Crystal	Space group	Case	Theory	Remark	ΔE relative to the NiAs-type structure [meV/atom]
HfPo	Fm-3m, no. 225	-	PET-MAD-S 1.6 (machine-learned potential)	-	414.9
tin telluride (SnTe)	P63/mmc, no. 194	initially wurtzite	WC	doubtful: it includes the strain energy of another functional's geometry	117.2